crystal; symmetry; system; functional; remark; result
HfZrO4; Pc; Sc on Hf's site next to Y on Zr's site, polar orthorhombic phase, Hf and Zr in alternate (001) planes, charge -1, spin 1/2, about C1 symmetry, nucleus: O with 2 Hf at 2.04 to 2.24 Å and 1 Zr at 2.18 Å, 2.45 Å from the atom with the most spin; HSE; this charge is never the stable one; net p spin on the atom (in its PAW sphere) 0.137 electrons
4H-SiC; -; S_{C}-N_{i} associate, on the hexagonal site of C, net spin 1 μB at charge 0 and 0 μB at charge -1, in a metastable form at charge 0; HSE; "one charge is never the lowest (negative U); such energies were too low in their lab check"; "vertical emission energy if radiative (electron capture at charge 0) 0.96 eV; vertical photoionization energy (electron release from charge -1) 2.18 eV; vertical emission energy if radiative (hole capture at charge -1) 0.96 eV; vertical photoionization energy (hole release from charge 0) 2.19 eV"
beryllium and zirconium co-doped zinc blende AlN, 16.7 at.% Be and 16.7 at.% Zr on the cation sublattice; -; stress-free, one quasi-random Al32Be8Zr8N48 cell; HSE06 on r2SCAN+rVV10 geometries; not checked against measurements; "highest filled level relative to the wurtzite phase's (aligned at the anions) -0.46 eV; lowest empty level relative to the wurtzite phase's (aligned at the anions) -0.39 eV"
monoclinic ZrO2; -; Al_{Zr}-Cl_{O} associate, charge +1, spin 1/2, on the O site with 3 Zr at a mean 2.09 Å, about C1 symmetry, nucleus: O with 4 Zr at 2.14 to 2.41 Å, 2.51 Å from the atom with the most spin; PBEsol on HSE06 geometries; this charge is never the stable one; "isotropic ¹⁷O hyperfine coupling a -5.04 MHz; axial ¹⁷O hyperfine coupling b (A∥ = a + 2b) -6.04 MHz; quadrupole coupling eQVzz/h of ¹⁷O -0.96 MHz; net spin on the atom (in its Voronoi cell) 0.036 electrons"